First-principles data

monoclinic Cs2SrZn2S4 (C2/m)
functional: PET-OMat-S (machine-learned potential)
Hill shear modulus: 14.03 GPa
VRH-averaged elastic modulus E: 35.26 GPa
Poisson's ratio (Voigt–Reuss–Hill average): 0.257
polycrystalline longitudinal elastic wave velocity vl: 3.316 km s⁻¹
aggregate shear-wave velocity VS: 1.897 km s⁻¹
Debye temperature derived from elastic moduli: 204.3 K

InAl2P2As (I-4m2)
functional: SevenNet-l3i5 (machine-learned potential)
Hill shear modulus: 35.30 GPa
VRH-averaged elastic modulus E: 90.56 GPa
C11: 123.8 GPa
C12: 30.43 GPa
C13: 52.96 GPa
C33: 104.6 GPa

PbGe3Si14C2 (Pm)
functional: PET-MAD-S 1.6 (machine-learned potential)
Hill shear modulus: 50.65 GPa
VRH-averaged elastic modulus E: 126.8 GPa
ω_max(Γ) of the simulation cell: 754.5 cm^-1
enthalpy of mixing ΔH_mix from the R3m end members Ge2Si7C and Pb2Si7C: 43.80 meV per atom
Poisson's ratio (Voigt–Reuss–Hill average): 0.252
polycrystalline longitudinal elastic wave velocity vl: 6.525 km s⁻¹

monoclinic Cd2Pb2PAs3 (C2)
functional: BEEF-vdW
Hill shear modulus: 17.55 GPa
VRH-averaged elastic modulus E: 45.96 GPa
ω_max(Γ) of the simulation cell: 258.0 cm^-1
Poisson's ratio (Voigt–Reuss–Hill average): 0.309
polycrystalline longitudinal elastic wave velocity vl: 3.261 km s⁻¹
aggregate shear-wave velocity VS: 1.713 km s⁻¹

K2NaGaI4 (P2/m)
functional: PET-OMat-S (machine-learned potential)
Hill shear modulus: 6.63 GPa
VRH-averaged elastic modulus E: 16.95 GPa
Poisson's ratio (Voigt–Reuss–Hill average): 0.279

orthorhombic FeCo3Pd3 (Imm2)
functional: PET-OMat-S (machine-learned potential)
Hill shear modulus: 63.56 GPa
VRH-averaged elastic modulus E: 168.1 GPa
Poisson's ratio (Voigt–Reuss–Hill average): 0.323
polycrystalline longitudinal elastic wave velocity vl: 4.928 km s⁻¹
aggregate shear-wave velocity VS: 2.522 km s⁻¹
Debye temperature derived from elastic moduli: 356.8 K

Cs2AuBr7 (I4/mmm)
functional: PET-OMAD-S+D3(BJ) (machine-learned potential)
Hill shear modulus: 8.33 GPa
VRH-averaged elastic modulus E: 21.70 GPa
C11: 32.03 GPa
C12: 27.65 GPa
C13: 0.56 GPa
C33: 44.35 GPa

monoclinic Hf3TiS4Se4 (Pm)
functional: SevenNet-0+D3(BJ) (machine-learned potential)
Hill shear modulus: 22.79 GPa
VRH-averaged elastic modulus E: 57.10 GPa
Poisson's ratio (Voigt–Reuss–Hill average): 0.253

monoclinic Zr2VN2 (C2/m)
functional: MACE-MPA-0 (machine-learned potential)
Hill shear modulus: 98.72 GPa
VRH-averaged elastic modulus E: 255.8 GPa
Poisson's ratio (Voigt–Reuss–Hill average): 0.295
polycrystalline longitudinal elastic wave velocity vl: 7.157 km s⁻¹
aggregate shear-wave velocity VS: 3.856 km s⁻¹
Debye temperature derived from elastic moduli: 544.0 K

orthorhombic HfZr3Ti4Al6 (Imm2)
functional: MACE-MPA-0 (machine-learned potential)
Hill shear modulus: 43.87 GPa
VRH-averaged elastic modulus E: 114.8 GPa
ω_max(Γ) of the simulation cell: 325.1 cm^-1
enthalpy of mixing ΔH_mix from the P6/mmm end members Hf2Ti2Al3 and Zr2Ti2Al3: 0.466 meV per atom
Poisson's ratio (Voigt–Reuss–Hill average): 0.308
polycrystalline longitudinal elastic wave velocity vl: 5.479 km s⁻¹

K2MnF5 (P4/mmm)
functional: r²SCAN
remark: not the ground state
Hill shear modulus: 11.19 GPa
VRH-averaged elastic modulus E: 29.45 GPa
C11: 45.17 GPa
C12: 6.46 GPa
C13: 12.64 GPa
C44: 6.51 GPa

rhombohedral NaLi2Rh3S6 (R-3)
functional: HSE06
Hill shear modulus: 40.00 GPa
VRH-averaged elastic modulus E: 102.2 GPa
enthalpy of mixing ΔH_mix from the P-3m1 end members LiRhS2 and NaRhS2: 14.92 meV per atom
Poisson's ratio (Voigt–Reuss–Hill average): 0.277
polycrystalline longitudinal elastic wave velocity vl: 5.349 km s⁻¹
aggregate shear-wave velocity VS: 2.969 km s⁻¹

Ga3NAsSb (Imm2)
functional: SevenNet-0 (machine-learned potential)
Hill shear modulus: 15.46 GPa
VRH-averaged elastic modulus E: 42.24 GPa
Poisson's ratio (Voigt–Reuss–Hill average): 0.366
empirically estimated Vickers hardness: 2.335 GPa
polycrystalline longitudinal elastic wave velocity vl: 3.629 km s⁻¹
aggregate shear-wave velocity VS: 1.670 km s⁻¹

W3Se5S (Cm)
functional: MACE-MPA-0+D3(BJ) (machine-learned potential)
Hill shear modulus: 43.61 GPa
VRH-averaged elastic modulus E: 107.5 GPa
ω_max(Γ) of the simulation cell: 359.0 cm^-1
enthalpy of mixing ΔH_mix from the R3m end members WS2 and WSe2: 7.882 meV per atom
Poisson's ratio (Voigt–Reuss–Hill average): 0.233

orthorhombic SrEuAg2Cu2Ge4 (C222)
functional: MACE-MPA-0 (machine-learned potential)
Hill shear modulus: 28.71 GPa
VRH-averaged elastic modulus E: 75.04 GPa
ω_max(Γ) of the simulation cell: 214.4 cm^-1
enthalpy of mixing ΔH_mix from the I-4m2 end members SrAgCuGe2 and EuAgCuGe2: 2.574 meV per atom
Poisson's ratio (Voigt–Reuss–Hill average): 0.307
polycrystalline longitudinal elastic wave velocity vl: 3.801 km s⁻¹

orthorhombic YScN2 (Pmmm)
functional: PBEsol
Hill shear modulus: 139.4 GPa
VRH-averaged elastic modulus E: 335.2 GPa
Poisson's ratio (Voigt–Reuss–Hill average): 0.203
polycrystalline longitudinal elastic wave velocity vl: 8.425 km s⁻¹
aggregate shear-wave velocity VS: 5.146 km s⁻¹
Debye temperature derived from elastic moduli: 723.8 K

orthorhombic Au6Ag5Cu (Immm)
functional: EAM (force field)
Hill shear modulus: 35.73 GPa
VRH-averaged elastic modulus E: 98.92 GPa
Poisson's ratio (Voigt–Reuss–Hill average): 0.384
polycrystalline longitudinal elastic wave velocity vl: 3.553 km s⁻¹
aggregate shear-wave velocity VS: 1.540 km s⁻¹
Debye temperature derived from elastic moduli: 203.9 K

BeAg2SnTeS3 (P1)
functional: PET-OMat-S (machine-learned potential)
Hill shear modulus: 19.16 GPa
VRH-averaged elastic modulus E: 51.11 GPa
ω_max(Γ) of the simulation cell: 507.6 cm^-1
enthalpy of mixing ΔH_mix from the I-4 end members BeAg2SnS4 and BeAg2SnTe4: 19.04 meV per atom
Poisson's ratio (Voigt–Reuss–Hill average): 0.334
polycrystalline longitudinal elastic wave velocity vl: 3.931 km s⁻¹

antiperovskite Ba3SnO
functional: LDA
Hill shear modulus: 28.64 GPa
VRH-averaged elastic modulus E: 70.99 GPa
C11: 84.83 GPa
C12: 25.60 GPa
C44: 28.01 GPa
Poisson's ratio (Voigt–Reuss–Hill average): 0.239

SrAuSbSe3 (P21/m)
functional: PET-OMAD-S (machine-learned potential)
Hill shear modulus: 19.04 GPa
VRH-averaged elastic modulus E: 49.99 GPa
Poisson's ratio (Voigt–Reuss–Hill average): 0.313
polycrystalline longitudinal elastic wave velocity vl: 3.127 km s⁻¹
aggregate shear-wave velocity VS: 1.632 km s⁻¹
Debye temperature derived from elastic moduli: 186.2 K

monoclinic Sc2Al3Ge2 (C2/m)
functional: SevenNet-0 (machine-learned potential)
Hill shear modulus: 22.52 GPa
VRH-averaged elastic modulus E: 61.84 GPa
Poisson's ratio (Voigt–Reuss–Hill average): 0.373
polycrystalline longitudinal elastic wave velocity vl: 5.179 km s⁻¹
aggregate shear-wave velocity VS: 2.331 km s⁻¹
Debye temperature derived from elastic moduli: 298.2 K

trigonal ScCuSe2 (P-3m1)
functional: PBEsol
Hill shear modulus: 35.64 GPa
VRH-averaged elastic modulus E: 94.05 GPa
C11: 137.1 GPa
C12: 56.51 GPa
C13: 58.79 GPa
C33: 161.0 GPa

trigonal CoPt2Ni2Si4 (P3m1)
functional: PET-OMat-S (machine-learned potential)
Hill shear modulus: 13.88 GPa
VRH-averaged elastic modulus E: 40.28 GPa
C11: 183.2 GPa
C12: 120.3 GPa
C13: 104.8 GPa
C33: 221.1 GPa

orthorhombic Ta2Ti3Nb4 (Fmmm)
functional: PET-MAD-S 1.6 (machine-learned potential)
Hill shear modulus: 15.50 GPa
VRH-averaged elastic modulus E: 44.58 GPa
ω_max(Γ) of the simulation cell: 207.6 cm^-1
Poisson's ratio (Voigt–Reuss–Hill average): 0.438
polycrystalline longitudinal elastic wave velocity vl: 3.931 km s⁻¹
aggregate shear-wave velocity VS: 1.307 km s⁻¹